| Formula | Space group | Functional | Result |
|---|---|---|---|
| hexagonal SrNiAl9 | P6_3/mmc | DFT-r2SCAN | K0 78 GPa |
| orthorhombic Cs2CdI3Cl | Immm | r2SCAN+rVV10 | computed lowest direct energy gap with spin–orbit effects 2.28 eV |
| SrIn2P2 | P63/mmc | DFT-HSE06 | computed band gap 1.02 eV |
| orthorhombic Sr2Pd5Ag5 | Pmmm | DFT-r2SCAN | imaginary dielectric function ε2 (interband only) at 3 eV 9.1; imaginary dielectric function ε2 (interband only) at 5 eV 3.5 |
| tetragonal ScTiAl2 | P4/mmm | DFT-r2SCAN | shear modulus of elasticity 56.2 GPa; Young's modulus 140 GPa; Poisson ratio 0.25; density 3.46 g cm⁻³; bulk modulus (K) 90.2 GPa; universal anisotropy index A^U 1.9 |
| tetragonal Ti3Tc2Ag | P4/mmm | DFT-r2SCAN | R at λ = 450 nm 59 %; R at λ = 550 nm 57 %; R at λ = 633 nm 53 %; R at λ = 650 nm 53 % |
| rhombohedral Li4SrSb2 | R-3m | r2SCAN shifted to the HSE06 gap | refractive index n (λ → ∞) 2.84; ε_inf 8.07; RI at 589 nm 3.52; optical birefringence (λ → ∞) 0.073; Δn at 589 nm 0.282; optical absorption edge at 1 μm⁻¹ (direct transitions only) 2.32 eV |
| monoclinic KUTiO5 | C2/c | r2SCAN+U | potassium electric field gradient (Vzz) 2.91 ×10²¹ V/m²; electric field gradient asymmetry η at the potassium nucleus 0.55; magnitude of e²qQ/h at the K site 4.25 MHz; position of the highest-frequency peak in the potassium NQR spectrum 2.23 MHz; titanium electric field gradient (Vzz) -1.70 ×10²¹ V/m²; electric field gradient asymmetry η at the titanium nucleus 0.55 |
| K4BaSi3O9 | Ama2 | DFT-HSE06 | computed minimum direct energy gap 6.05 eV; bandgap calculated with spin–orbit coupling (SOC) 6.04 eV |
| NaTlMoCl6 | P-31c | DFT-HSE06 | computed minimum direct energy gap 1.52 eV |
| Th3P4-type U3Sb4 | - | r2SCAN+rVV10 | unscreened Drude plasma frequency ħω_p 1.21 eV; lowest plasmon energy 15.61 eV; solar absorptivity of the opaque material 51 %; visible light transmission (VLT) through a 10 nm film 24 %; mean interband ε″ (800–2500 nm) 26 |
| tetragonal ScMnCu4Al2 | P4/mmm | DFT-r2SCAN | shortest Cu–Al distance 2.57 Å; shortest Mn–Cu distance 2.57 Å; shortest Sc–Cu distance 2.67 Å |